gaseous HfMeF2, name: difluoro(methyl)hafnium; ωB97M-V//ωB97X-D3(BJ) (remark: not checked against measurements); ionisation energy (vertical) 7.68 eV; adiabatic ionization energy 7.26 eV; vertical electron affinity EA_v 0.85 eV; AEA 0.90 eV; anion VDE 0.95 eV
the gas-phase reaction Rh(EtCp)(cod) → Rh(EtCp) + cod, cod: 1,5-cyclooctadiene; a collision-limit estimate on PBE0-D3(BJ) with Lindemann falloff (remark: not checked against measurements; the products need a change of spin); log k upper limit (base 10, k in s⁻¹) at 300 °C and 100 Pa N₂ -10.8